{"compound": "chalcopyrite MgGeP2", "system": "temperature: 300", "method": "r2SCAN", "κ_L,c(300 K) from DFT (r2SCAN) + phonon BTE [W/mK]": 25.87, "lattice thermal conductivity enhancement on isotopic purification at 300 K (r2SCAN) [%]": 5.6}